Calculated properties

Ta$_{3}$VO$_{8}$ (Cmmm), neutral vacant Ta site (site 2 of 2), 24-atom supercell; GGA-PBE; avg. 1NN radial relaxation around the defect (+ outward, − inward) 0.220 Å; maximum atomic displacement in the host lattice 0.319 Å